monoclinic In2BPAs2 [Pm, #6] by PET-OMAD-S (machine-learned potential) → cell volume per atom 21.9 Å3/atom